Simulation summary

According to r2SCAN meta-GGA, substitutional Ga on the In site (Ga_In) (site 1 of 2) in tetragonal In3CuAu12 [P4/mmm, No. 123] (1 out of 6) has a substitution energy of 0.43 eV.
According to SCAN+rVV10, the (11-20) surface of MgBe2Zn2S5 [R3m] (7.3 Å film) has a theoretical band gap of 3.52 eV.
At the DFT-LDA level, orthorhombic Mo2TiSi6 [C222, No. 21] shows a theoretical band gap of 0.00 eV.
At the r2SCAN+rVV10 level, a sheet of Sn2S3Se [P-1] (1 layer) shows an ionization energy of 6.82 eV.
At the MACE-MPA-0 (machine-learned potential) level, monoclinic AlLa4SbS2 [P2/m, No. 10] shows a volume of 29.6 Å³ per atom.
At the HSEsol level, a free-standing 2D crystal of trigonal Ti2HfSe6 [P-31m, No. 162] (1 monolayer) (remark: doubtful: this k-mesh is coarse for a metal) shows an electron affinity of 5.20 eV.
According to DFT (PBEsol), tetragonal CrNb4N5(100) surface [I4/m, No. 87] (film thickness 6.9 Å) (remark: doubtful: the result may have an error that comes from the set-up or the analysis) has a largest spin moment on one atom of 2.622 μB.
According to r2SCAN+rVV10, a neutral Mn monovacancy (V_Mn) in rhombohedral FeCr3Mn2O8 [R-3m, No. 166] (28-atom host supercell) has a net spin moment of the cell of 11 μB and a largest spin moment on one atom of 4.064 μB.
According to HSE06 hybrid DFT, substitutional Co on the Pt site (Co_Pt) in orthorhombic PtNbSi [Pnma, No. 62] (12.5% Co substitution) has a density of states within about 0.4 eV of the Fermi level of 0.380 states/eV per atom.
At the MACE-MPA-0 (machine-learned potential) level, monoclinic PtCo5Rh2Ru2 [C2/m, No. 12] shows an elastic Debye temperature of 464.5 K.
According to HSE06+D3(BJ), a neutral Br monovacancy (V_Br) (3-fold site) in monoclinic TaRbSBr4 [C2, No. 5] (28-atom supercell, referenced to the pure elements) (remark: doubtful: it includes the strain energy of another functional's geometry) has a formation energy of 3.09 eV.
At the DFT (PBEsol) level, a neutral Sr monovacancy (V_Sr) in tetragonal Sr2Pd4GeBi3 [P-4m2, No. 115] (30-atom host supercell) shows a density of states within about 0.4 eV of the Fermi level of 0.519 states/eV per atom.
According to r2SCAN meta-GGA, tetragonal MgRbSb [P4/nmm, No. 129] has a volume of 34.1 Å³ per atom.
According to HSE06 hybrid DFT, rhombohedral HfLa2MgO6 [R-3, No. 148] has a volume of 13.0 Å³ per atom.
According to r2SCAN meta-GGA, tetragonal Zn2Rh4MgGe [P4/mmm, No. 123] has a lattice constant a of 4.246 Å and a lattice constant c of 6.044 Å.
According to r2SCAN+rVV10, the (001) surface of CaMgGe [Pnma] (12.4 Å film) has an electron affinity of 2.44 eV.
At the r2SCAN meta-GGA level, rhombohedral NiIr(10-10) surface [R-3m, No. 166] (film thickness 4.6 Å) shows a density of states within about 0.2 eV of the Fermi level of 1.744 states/eV per atom.
At the DFT (PBEsol) level, substitutional Si on the Cu site (Si_Cu) in B2 CuPd [Pm-3m, No. 221] (1 out of 16) shows a substitution energy of -2.78 eV.
According to DFT (PBEsol), a neutral Ni monovacancy (V_Ni) (5-fold site) in tetragonal Ni4GeSi [P4mm, No. 99] (24-atom host supercell) has a density of states within about 0.4 eV of the Fermi level of 0.323 states/eV per atom.
According to HSEsol, tetragonal Cu2PdTi2(110) surface [P4/nmm, No. 129] (film thickness 4.5 Å) has a density of states within about 0.2 eV of the Fermi level of 0.557 states/eV per atom.
According to DFT (PBEsol), the neutral As self-interstitial (As_i) in monoclinic Ga3BN2As2 [Cm, No. 8] (32-atom host supercell) has a density of states within about 0.4 eV of the Fermi level of 0.111 states/eV per atom.
At the r2SCAN meta-GGA level, substitutional Fe on the Ni site (Fe_Ni) in eta-Ni2Ti4O (1 out of 8) shows a density of states within about 0.4 eV of the Fermi level of 0.784 states/eV per atom, a spin polarisation near the Fermi level of 19.64 %, a net spin moment of the cell of 8.725 μB and a largest spin moment on one atom of 1.994 μB.
At the DSH level, substitutional Ru on the Zr site (Ru_Zr) in scheelite-type ZrSiO4 (1 out of 4) shows a theoretical gap between filled and empty levels of 3.798 eV, a net spin moment of the cell of 2 μB and a largest spin moment on one atom of 1.502 μB.
At the DFT (PBEsol) level, a neutral Pt monovacancy (V_Pt) (13-fold site) in trigonal Pt8CaSrB2 [P-31m, No. 162] (36-atom supercell, referenced to the pure elements) shows a formation energy of 1.94 eV.
According to DFT (PBEsol), a neutral Ba monovacancy (V_Ba) (11-fold site) in monoclinic YBa2B2O6Cl [P2_1/m, No. 11] (48-atom host supercell) has a theoretical widest gap near the Fermi level of 4.291 eV and a theoretical gap between filled and empty levels of 0.018 eV.
At the DFT-LDA level, neutral Se on the Pt site (Se_Pt) (site 2 of 5) in trigonal Pt5S2Se3Te5 [P3m1, No. 156] (60-atom host supercell) shows a density of states within about 0.4 eV of the Fermi level of 0.325 states/eV per atom.
According to DFT (PBEsol), rhombohedral GaIn3Te4(11-20) surface [R-3m, No. 166] (film thickness 8.6 Å) has a surface energy of 0.33 J/m².
According to PET-OMat-S (machine-learned potential), tetragonal SnIr12Ge3 [P-42m, No. 111] has a transverse speed of sound in a polycrystal of 2.294 km/s and an elastic Debye temperature of 311.1 K.
According to HSE06 hybrid DFT, a neutral Au-on-Mg antisite (site 1 of 2) in Mg2Au [Pnma] (24-atom cell, Au-rich) (remark: doubtful: it includes the strain energy of another functional's geometry) has a formation energy of -0.97 eV.
At the r2SCAN+SOC level, tetragonal Cu4RuY5(110) surface [P4/mmm, No. 123] (film thickness 9.6 Å) (remark: doubtful: it includes the strain energy of another functional's geometry) shows a surface energy of 1.24 J/m².
According to DFT (PBEsol), orthorhombic HPbOI(010) surface [Pnma, No. 62] (film thickness 10.4 Å) has a surface energy of 0.28 J/m².
At the MS-PBEl level, tetragonal Au3TiMg2 [P4/mmm, No. 123] shows a density of states within about 0.2 eV of the Fermi level of 0.479 states/eV per atom, a spin polarisation near the Fermi level of 15.46 % and a largest spin moment on one atom of 0.777 μB.